DFT results

anisotropic Eliashberg theory in r2SCAN predicts that Zr8C3O2 (C2/m) has a Tc (anisotropic Eliashberg, r2SCAN) of 2.2 K.

anisotropic Eliashberg theory in r2SCAN predicts that Zr3TaC2N2 (R-3m) has a Tc (anisotropic Eliashberg, r2SCAN) of 8.8 K.

anisotropic Eliashberg theory in r2SCAN predicts that intermetallic Sc12Ni5In (Immm) has a Tc (anisotropic Eliashberg, r2SCAN) of 3.1 K.

anisotropic Eliashberg theory in r2SCAN predicts that intermetallic HfZrCu2Ga2 (P-6m2) has a Tc (anisotropic Eliashberg, r2SCAN) of 0.0 K.

anisotropic Eliashberg theory in r2SCAN predicts that lanthanum cobalt silicide (LaCoSi3) (I4mm) has a Tc (anisotropic Eliashberg, r2SCAN) of 0.6 K.

anisotropic Eliashberg theory in r2SCAN gives dysprosium ruthenium boride (DyRuB2) (Pnma) a Tc (anisotropic Eliashberg, r2SCAN) of 21.7 K.

anisotropic Eliashberg theory in r2SCAN predicts that Hf5O2N5 (C2/m) has a Tc (anisotropic Eliashberg, r2SCAN) of 0.3 K.

anisotropic Eliashberg theory in r2SCAN gives tantalum germanide (Ta5Ge3) (I4/mcm) a Tc (anisotropic Eliashberg, r2SCAN) of 0.7 K.

anisotropic Eliashberg theory in r2SCAN gives Ca7Pd2Au2 (Imm2) a Tc (anisotropic Eliashberg, r2SCAN) of 0.0 K.

anisotropic Eliashberg theory in r2SCAN predicts that intermetallic HfTi2Al5 (I4/mmm) has a Tc (anisotropic Eliashberg, r2SCAN) of 0.0 K.

anisotropic Eliashberg theory in r2SCAN predicts that Tm4Pd3Ge (Pmm2) has a Tc (anisotropic Eliashberg, r2SCAN) of 0.5 K.

anisotropic Eliashberg theory in r2SCAN gives barium thorium arsenide (BaTh3As4) (R-3m) a Tc (anisotropic Eliashberg, r2SCAN) of 0.0 K.

anisotropic Eliashberg theory in r2SCAN gives scandium silver sulfide (Sc3AgS) (Pnma) a Tc (anisotropic Eliashberg, r2SCAN) of 0.0 K.

anisotropic Eliashberg theory in r2SCAN predicts that hafnium nitride (Hf4N3) (R-3m) has a Tc (anisotropic Eliashberg, r2SCAN) of 3.0 K.

anisotropic Eliashberg theory in r2SCAN predicts that scandium osmium phosphide (Sc2Os12P7) (P-6) has a Tc (anisotropic Eliashberg, r2SCAN) of 1.4 K.

anisotropic Eliashberg theory in r2SCAN gives Hf4ZrN5 (R3m) a Tc (anisotropic Eliashberg, r2SCAN) of 20.7 K.

anisotropic Eliashberg theory in r2SCAN predicts that MgAg3 (I4/mmm) has a Tc (anisotropic Eliashberg, r2SCAN) of 0.0 K.

anisotropic Eliashberg theory in r2SCAN gives intermetallic Ta3Mo5 (Immm) a Tc (anisotropic Eliashberg, r2SCAN) of 0.0 K.

anisotropic Eliashberg theory in r2SCAN gives indium titanium nitride (InTi4N3) (P6_3/mmc) a Tc (anisotropic Eliashberg, r2SCAN) of 0.0 K.

anisotropic Eliashberg theory in r2SCAN gives intermetallic SrGa5 (P6/mmm) a Tc (anisotropic Eliashberg, r2SCAN) of 8.8 K.

anisotropic Eliashberg theory in r2SCAN gives Sr2CaSi2N2 (P2_1/m) a Tc (anisotropic Eliashberg, r2SCAN) of 0.0 K.

anisotropic Eliashberg theory in r2SCAN gives intermetallic HfCu4Ag (F-43m) a Tc (anisotropic Eliashberg, r2SCAN) of 0.5 K.

anisotropic Eliashberg theory in r2SCAN predicts that sodium platinum germanide (NaPtGe3) (I4mm) has a Tc (anisotropic Eliashberg, r2SCAN) of 5.0 K.

anisotropic Eliashberg theory in r2SCAN gives intermetallic Ag3Hg (P6_3/mmc) a Tc (anisotropic Eliashberg, r2SCAN) of 0.0 K.